* aluminum nitride (AlN), C at the N position complexed with Be at the Al position (C(N)–Be(Al)), charge +1, spin 1/2, about Cs symmetry, nucleus: Al with 3 N at 1.85 to 1.91 Å and 1 C at 2.23 Å, 2.23 Å from the atom with the most spin, mean of 2 alike: r2SCAN on HSE06 geometries (remark: this charge is never the stable one) quadrupole coupling eQVzz/h of ²⁷Al 11.8 MHz, net spin on the atom (in its Voronoi cell) 0.060 electrons
* alpha-aluminum oxide [R3̄c], Zn at the Al position complexed with F at the O position (Zn(Al)–F(O)), charge -1, spin 1/2, about C1 symmetry, nucleus: Al with 5 O at 1.81 to 2.02 Å and 1 F at 2.10 Å, 2.84 Å from the atom with the most spin: hybrid DFT (HSE06) (remark: this charge is never the stable one) quadrupole coupling eQVzz/h of ²⁷Al -5.99 MHz, field-gradient asymmetry η 0.66, net spin on the atom (in its Voronoi cell) 0.034 electrons, net s spin on the atom (in its PAW sphere) 0.006 electrons, net p spin on the atom (in its PAW sphere) 0.006 electrons, net d spin on the atom (in its PAW sphere) 0.003 electrons
* HZO (HfZrO₄) [Pc], Sc at the Hf position complexed with Al at the Hf position (Sc(Hf)–Al(Hf)), polar orthorhombic phase, Hf and Zr in alternate (001) planes, charge -1, spin 1/2, about C1 symmetry, nucleus: Al with 6 O at 1.91 to 2.01 Å, part of the defect, 1.91 Å from the atom with the most spin: r2SCAN on HSE06 geometries (remark: this charge is never the stable one) quadrupole coupling eQVzz/h of ²⁷Al -3.78 MHz, net spin on the atom (in its Voronoi cell) -0.009 electrons
* 4H-silicon carbide, Cl at the C position complexed with Al at the Si position (Cl(C)–Al(Si)), 4H polytype, charge +1, spin 1/2, on the hexagonal site of C and the hexagonal site of Si, about Cs symmetry, nucleus: Al with 3 C at 1.91 Å and 1 Cl at 2.30 Å, part of the defect, 3.88 Å from the atom with the most spin: hybrid DFT (HSE06) quadrupole coupling eQVzz/h of ²⁷Al 29.4 MHz, field-gradient asymmetry η 0.02, net spin on the atom (in its Voronoi cell) 0.000 electrons
* C-type yttria, Al at the Y position complexed with Al at the Y position (Al(Y)–Al(Y)), charge -1, spin 1/2, on the Y site with 6 O at a mean 2.28 Å and the Y site with 6 O at a mean 2.28 Å, about C1 symmetry, nucleus: Al with 4 O at 1.81 to 1.89 Å, part of the defect, 6.27 Å from the atom with the most spin: DD-PBE0 on HSE06 geometries quadrupole coupling eQVzz/h of ²⁷Al -6.23 MHz, net spin on the atom (in its Voronoi cell) 0.000 electrons